First-principles data

compound & symmetry & case & method & volume per atom [Å³/atom] \\
\hline
chalcopyrite GaAlN$_2$ & - & biaxial ε$_∥$ = -0.75%, (001) plane & DFT (PBEsol) & 10.9 \\
CsSrAs (cesium strontium arsenide) & P4/nmm, No. 129 & - & DFT-LDA & 37.8 \\